DFT results

formula & space group & case & functional & remark & result \\
\hline
Bi$_2$O$_2$S & Pnnm, orthorhombic & - & r²SCAN & - & formation energy -1.04 eV/atom \\
Al2HfO5 & Cmcm & - & r²SCAN & - & density 5.87 g/cm³; energy above competing phases 96 meV/atom; cohesive energy 6.87 eV/atom \\
ordered ZnTe$_{0.5}$S$_{0.5}$ & Cm, monoclinic & - & r²SCAN & - & net magnetic moment 0.00 μB/atom \\
Ba$_3$Tb$_2$O$_6$ & P4$_2$/mnm, tetragonal & - & r²SCAN & 4f levels left out & calculated band gap 3.12 eV \\
Rb2CaSiO4 & Pca21 & - & r²SCAN & - & net magnetic moment 0.00 μB/atom \\
Y$_6$Hf$_{12}$Ga$_4$N$_9$ & C2/m, monoclinic & (001) facet & r²SCAN & - & work function 3.08 eV \\
SrCa$_2$Al$_6$C$_6$ & P$\bar{3}$m1, trigonal & - & r²SCAN & - & bulk modulus 129 GPa \\
FeSbO$_4$ & P2/c, monoclinic & (110) facet & r²SCAN & - & surface energy 1.34 J/m2 \\